According to GGA-PBEsol, HfZrO4 [P-4m2, no. 115] (uniaxially strained by +2.4% along [001], zero transverse strain) has a strain energy of 5.437 meV atom⁻¹ and a uniaxial stress (tension positive) of 6.816 GPa. At the PET-OMAD-S (machine-learned potential) level, Ru5Rh [Pmm2, no. 25] ([100] axis strained uniaxially by +4.5%) shows a strain energy of 35.05 meV atom⁻¹ and a uniaxial stress (tension positive) of 17.61 GPa. At the GFN1-xTB (tight binding) level, BN [P-6m2, no. 187] ([11-20] axis strained uniaxially by -0.5%) shows a strain energy of 0.560 meV atom⁻¹ and a uniaxial stress (tension positive) of -3.885 GPa. According to PET-OMAD-S (machine-learned potential), BiRuO3 [R3c] (-2.4% biaxial strain in the (0001) plane) has a strain energy of 14.06 meV atom⁻¹ and a half-trace of the in-plane stress tensor (compression negative) of -7.593 GPa. At the GGA-PBEsol level, Sr2TiRuO6 [P4/mmm, no. 123] (+2.4% (100) biaxial strain) (remark: doubtful) shows a strain energy of 13.32 meV atom⁻¹ and a half-trace of the in-plane stress tensor (compression negative) of 7.504 GPa. According to GGA-PBEsol, SrCaF4 [R-3m, no. 166] (+3% (0001) biaxial strain) has a strain energy of 9.473 meV atom⁻¹ and a half-trace of the in-plane stress tensor (compression negative) of 3.377 GPa. According to PBE+D3(BJ), AgO4I [I-42m, no. 121] (-2% (001) biaxial strain) has a strain energy of 3.231 meV atom⁻¹ and a half-trace of the in-plane stress tensor (compression negative) of -1.483 GPa. At the MACE-MPA-0 (machine-learned potential) level, KNa3In2Al2 [P-4m2, no. 115] (uniaxially strained by +1% along [110], zero transverse strain) shows a strain energy of 0.250 meV atom⁻¹ and a uniaxial stress (tension positive) of 0.309 GPa. According to GGA-PBEsol, Ge2Si [P3m1, no. 156] (uniaxially strained by +1.5% along [11-20], zero transverse strain) has a strain energy of 2.328 meV atom⁻¹ and a uniaxial stress (tension positive) of 2.267 GPa. According to GGA-PBEsol, tetragonal GeO2 ([001] axis strained uniaxially by -1.5%) has a strain energy of 2.933 meV atom⁻¹ and a uniaxial stress (tension positive) of -6.552 GPa. According to MACE-MPA-0 (machine-learned potential), Ru3IrO8 [Cmmm] (-2% biaxial strain in the (010) plane) has a strain energy of 13.86 meV atom⁻¹ and a half-trace of the in-plane stress tensor (compression negative) of -10.45 GPa. According to GGA-PBEsol, AlBN2 [P3m1] (-4.5% biaxial strain in the (0001) plane, other dimensions held) has a strain energy of 71.54 meV atom⁻¹ and a half-trace of the in-plane stress tensor (compression negative) of -34.14 GPa. At the PET-MAD-S 1.6 (machine-learned potential) level, B27-TiB (under biaxial strain of +2% in the (001) plane, other dimensions fixed) shows a strain energy of 11.42 meV atom⁻¹ and a half-trace of the in-plane stress tensor (compression negative) of 8.294 GPa. According to GGA-PBEsol, NiFe [R-3m, no. 166] (under biaxial strain of +1.5% in the (0001) plane, other dimensions fixed) (remark: doubtful) has a strain energy of 6.479 meV atom⁻¹. At the PBE+D4 level, β-SbO2 [C2/c, no. 15] ([100] axis strained uniaxially by +3%) shows a strain energy of 7.016 meV atom⁻¹ and a uniaxial stress (tension positive) of 5.551 GPa. At the PET-MAD-S 1.6 (machine-learned potential) level, a free-standing 2D crystal of SnGeSb4Te8 (uniaxial ε = +2% along the shortest lattice translation) shows a strain energy of 1.769 meV atom⁻¹ and a uniaxial membrane stress (negative in compression) of 1.228 N/m. According to PET-OMat-S (machine-learned potential), Fe2O3 [R-3c] (-3% biaxial strain in the (0001) plane) has a strain energy of 21.05 meV atom⁻¹ and a half-trace of the in-plane stress tensor (compression negative) of -10.91 GPa. According to MACE-MPA-0 (machine-learned potential), Mg7Ta [Fm-3m, no. 225] ([001] axis strained uniaxially by +3%) has a strain energy of 1.783 meV atom⁻¹ and a uniaxial stress (tension positive) of 0.969 GPa. At the PET-OMat-S (machine-learned potential) level, In2Ga2AlAs5 [R3m, no. 160] ([11-20] axis strained uniaxially by +0.5%) shows a strain energy of 0.156 meV atom⁻¹ and a uniaxial stress (tension positive) of 0.388 GPa. At the r²SCAN level, In [I-43d] (-2% biaxial strain in the (001) plane) (remark: doubtful) shows a strain energy of 3.780 meV atom⁻¹. According to PET-MAD-S 1.6 (machine-learned potential), Rb3TaO8 [I-42m] (+2.4% uniaxial strain along [100], other dimensions held) has a strain energy of 2.360 meV atom⁻¹ and a uniaxial stress (tension positive) of 1.823 GPa. According to SevenNet-0+D3(BJ) (machine-learned potential), Cd2MnZnTe4 [Cm, no. 8] ([100] axis strained uniaxially by +3%) has a strain energy of 3.079 meV atom⁻¹ and a uniaxial stress (tension positive) of 1.044 GPa. At the LDA level, GeSi11 [Cm, no. 8] (-2.4% (001) biaxial strain) shows a strain energy of 14.30 meV atom⁻¹ and a half-trace of the in-plane stress tensor (compression negative) of -4.966 GPa. At the PET-OMat-S (machine-learned potential) level, WMoO6 [Pmm2, no. 25] (+0.5% (010) biaxial strain) shows a strain energy of 0.791 meV atom⁻¹ and a half-trace of the in-plane stress tensor (compression negative) of 1.801 GPa.